r²SCAN+rVV10 predicts that Rb2VO3 (Cmcm) (remark: the magnetic order is undecided) has a largest atomic moment of 0.74 μB, a magnetisation of 0.12 T and a lead of parallel spins over the best other order of 0.0 meV per magnetic atom.
DFT (r2SCAN) gives the (112) surface of Cr3B4 (Immm) a work function of 4.92 eV. Experiment gives Cr3B4 (Immm) a work function of 3.14 eV (298 K).
DFT (r2SCAN) gives LiMgAlF6 (P321) a volume of 10.0 Å³/atom.
r²SCAN+rVV10 gives CuPdSe2 (C2/m) a mean surface energy of the equilibrium shape of 0.34 J/m², a share of the equilibrium shape on its main form of face of 31 %, a flatness of the equilibrium shape of 1.792, an elongation of the equilibrium shape of 1.01, a sphericity of the equilibrium shape of 0.84 and a formation energy of a 5 nm particle of -0.123 eV per atom.